Computed values

Calculations on an O atom (bonded to 2 In and 2 Zn; 3.42 Å from the defect) at an O vacancy holding one H (charge +1; as H on metal; the missing O was bonded to 1 In, 1 Ga and 2 Zn; nearest metals Ga at 1.8 Å, Zn at 2.0 Å, In at 2.5 Å, Zn at 2.6 Å and Ga at 3.2 Å) in amorphous phase of In-Ga-Zn-O with 1:1:4 cation stoichiometry with LAK on r2SCAN geometries (remark: such values missed their lab check; a learned potential made the glass) yield a C_Q(¹⁷O) of 2.81 MHz.

Calculations on Mn substituting for Ni at the (111) twin boundary in MnP-type NiSi (2.63 solute atoms per nm²) with PBEsol + Landauer transport (remark: the same calculation in r2SCAN missed its lab check on pure metals' clean boundaries; what a magnetic solute adds depends strongly on the functional; may not be converged) yield a solute-induced increase in specific grain boundary resistance of 0.28 fΩ m², a Sharvin-corrected specific resistance of 1.75 fΩ m², a mean probability of electron backscattering at the interface of 52.1 % and a Landauer–Büttiker conductance per unit area of 0.2975 ×10¹⁵ S/m².

With PW6B95-D3(BJ)//ωB97X-D3(BJ), we obtain for gaseous Ru(CH3CH(CH3)O)Cl3 a ΔE(singlet → triplet) of 25.3 kJ mol⁻¹.

Calculations on an added boron atom in amorphous Ti60Ni40 (in one cell, at the highest saddle of the easiest endless path, with nearby atoms Ni 1.88, Ni 1.93, Ti 2.17, Ti 2.23, Ti 2.25, Ti 2.41 Å away, without zero-point energy) with PBEsol on rescaled r2SCAN geometries (remark: not checked against measurements; the chain of hops may not join up in DFT; a learned potential made the glass) yield an activation energy for B permeation per atom, with respect to α-rhombohedral B of 0.37 eV.

Calculations on the reaction RuCl2* → RuCl* + Cl* on Ru/Si-terminated CsCl-type RuSi(110) precovered with 14.4 Si per nm² (simulation cell of 0.97 nm² in the surface plane) with r2SCAN+rVV10//rev-vdW-DF2 (remark: the same calculation in rev-vdW-DF2 missed its lab check on clean surfaces' barriers; the saddle has no imaginary mode on a rigid slab; a lower path, on which other bonds change too, may exist) yield an ETS(covered) − ETS(clean), both relative to the gas phase of -1.06 eV.

Calculations on a defect pair of Bi at a substitutional site and C at a substitutional site in diamond cubic silicon (charge 0, spin 1/2, about C3v symmetry, nucleus: Si with 4 Si at 2.35 to 2.36 Å, 8.14 Å from the atom with the most spin, mean of 3 alike) with DFT-HSE06 (remark: the isotropic part lacks core polarization) yield a weakest principal silicon-29 hyperfine coupling of -17.2 MHz, an intermediate-magnitude principal value of the ²⁹Si hyperfine tensor of -18.0 MHz and a ²⁹Si principal hyperfine coupling constant of largest magnitude of -21.3 MHz.

Calculations on a Ti substitutional on Ru in Ru2Al3 (space group I4/mmm) (Δμi ≤ 0 and vacancy E_f ≥ 0 as the only bounds on the rich limits, no limits from other compounds) with optB86b-vdW on r2SCAN geometries (remark: not checked against measurements) yield a Ti impurity formation energy in the Ru-rich limit, referenced to bulk Ti of 0.92 eV and a Ti impurity formation energy in the Al-rich limit, referenced to bulk Ti of -0.75 eV.

With DFT-HSE06, we obtain for P21/c Hf0.75Zr0.25O2 with 3.12% of the cations replaced by Mg, charge-balanced by O vacancies at 1.56% site concentration (0 GPa, Hf23Zr8MgO63 quasirandom supercell, single configuration) a one third of the trace of the static dielectric tensor at fixed strain of 17.2, a lowest principal low-frequency permittivity at constant strain, electronic plus ionic of 14.8, an intermediate principal clamped static permittivity ε^S of 17.8 and a largest eigenvalue of the static dielectric tensor at fixed strain of 19.1.

Calculations on the reactant complex of the gas-phase oxygen transfer NbCp(CO)3 + N2O → NbOCp(CO)3 + N2 (spin multiplicity 1) with PW6B95-D3(BJ)//ωB97X-D3(BJ) (remark: not checked against measurements) yield an enthalpy change from the free reactants at 298 K of -35.5 kJ mol⁻¹.

Calculations on the reaction Ru(EtCp)2* → Ru(cyclo[C(CH2CH3)CCHCHCH])(EtCp)* + H* on Ru(10-15) with harmonic transition-state theory on r2SCAN+rVV10//rev-vdW-DF2 (remark: the same calculation in rev-vdW-DF2 missed its lab check on barriers; an adsorbate's ring lies on the surface, and has nearly left its metal; the barrier may be too low, as DFT didn't follow the whole path) yield a lg(k_fwd/s⁻¹) at 200 °C of 6.3, a lg(k_fwd/s⁻¹) at 300 °C of 7.4, a lg(k_fwd/s⁻¹) at 400 °C of 8.2 and a log10 of the backward rate constant in site⁻¹ s⁻¹ at 300 °C and unit coverages of -13.3.

Calculations on R3m InGaZnO4 with 25% of the Zn atoms replaced by B (3.1×10²¹ cm⁻³) (crystal with separate Ga and Zn layers, neutral dopants in a periodic supercell, undoped r2SCAN lattice parameters, Cs site symmetry, without SOC) with DFT-r2SCAN (remark: the same calculation in HSE06 missed its lab check; the host is distorted throughout the cell; another form is close in energy, and other methods may prefer it) yield a m*_opt ∥ c (undoped host, rigid bands, same n) of 1.01 mₑ and an in-plane (⊥ c) electron optical mass for the rigid-band host at equal carrier concentration of 0.561 mₑ.

With HSE06 on r2SCAN geometries, we obtain for an In atom (neighbours O at 2.00, 2.05, 2.07 and 2.08 Å; nearest metal Ga at 3.17 Å; 2.9 Å from the defect) at an O vacancy holding one H (charge 0; as H on metal; the missing O was bonded to 2 In and 1 Zn; nearest metals Zn at 1.9 Å, In at 1.9 Å, In at 2.9 Å, In at 2.9 Å and Ga at 3.2 Å) in amorphous phase of In-Ga-Zn-O with 4:2:3 cation stoichiometry (remark: not checked against measurements; a learned potential made the glass; this method's Ga and In couplings were 30 to 70% too small in two measured radicals; the isotropic part lacks core polarization; this form is never the stable one in HSE06) an isotropic hyperfine constant A_iso of ¹¹⁵In of -26.3 MHz, a principal hyperfine parameter Aii of ¹¹⁵In (smallest in magnitude) of -25.6 MHz, an A_mid(¹¹⁵In) (hyperfine principal value of intermediate magnitude) of -25.7 MHz and a ¹¹⁵In A-tensor principal value (largest by absolute value) of -27.7 MHz.

Calculations on an O atom (of a hydroxyl; neighbours Zn at 2.02 Å (which has 4 O), Zn at 2.06 Å (5 O), Zn at 2.06 Å (4 O); H at 0.975 Å; 0.97 Å from the defect) at interstitial H (charge +1; as a hydroxyl; nearest metals Zn at 2.4 Å, Zn at 2.4 Å, Zn at 2.5 Å, Zn at 2.6 Å and Zn at 2.8 Å) in Ga-Zn-O in the amorphous phase (Ga:Zn at. ratio 1:5) with DFT-r2SCAN (remark: not checked against measurements; a learned potential made the glass; includes a lasting rearrangement of the glass; without the cell's charged background, about 0.2 eV higher per unit of positive charge; with the core hole its sign may differ) yield an initial-state O 1s binding energy relative to the average for oxygen in the defect-free film of 0.94 eV and a change in the atom's initial-state O 1s binding energy on introducing the defect of 0.69 eV.

With rev-vdW-DF2, we obtain for RhCl(PF3)2* → Rh(PF3)2* + Cl* on Rh(111) precovered with 5.1 O/nm² (simulation cell of 1.57 nm² in the surface plane) (remark: the barrier may be too high, as the path starts above the reactants' lowest state) a r(Rh···Cl) of the scissile bond in the transition structure of 2.92 Å, a ν_imag of the transition state (magnitude, slab frozen) of 48 cm-1, a q_ads(TS), net Bader charge of -0.14 e and a ΔZPE‡ (forward) of -0.02 eV.

With transition-state theory with Eckart tunneling on ωB97M-V//ωB97X-D3(BJ), we obtain for the gas-phase protolysis SiH3N(CH3)2 + (CH3)3CNH2 → SiH2(N(CH3)2)(NHC(CH3)3) + H2 (remark: this method missed its lab check on rates) a log₁₀ reaction probability per collision (100 °C, high-pressure limit) of -25.1, a log₁₀ reaction probability per collision (200 °C, high-pressure limit) of -21.5, a log₁₀ reaction probability per collision (300 °C, high-pressure limit) of -19.0 and a log₁₀ reaction probability per collision (400 °C, high-pressure limit) of -17.2.

Calculations on Pt on Ti's site in tetragonal SrTiO3 (space group I4/mcm) (net spin 0 μB at charge 0 and 1 μB at charge -1) with DD-r2SCAN + one-dimensional multiphonon theory with HSE06 coupling (remark: depends on the cell's size; may include a distortion of the host itself; from an extrapolated curve; such values missed their lab check badly, and real capture can be far faster) yield an electron trapping cross-section at 300 K, direct multiphonon mechanism, trap charge 0 before capture of 5.6e-19 cm².